First-principles data

According to r²SCAN+rVV10, restructured C54 TiSi2(001) with 0.6 N nm⁻² adsorbed on the initially bare surface (1.57 nm² cell) (remark: a rebuilt layer, which a real surface needn't reach; from a provisional projection) has a mean ICOHP of the intact back bonds to Si, Ti before the modification (surface Si bonded to 1 N of the added atoms) of -2.20 eV and a mean ICOHP of the intact back bonds to Si, Ti after the modification (surface Si bonded to 1 N of the added atoms) of -2.11 eV.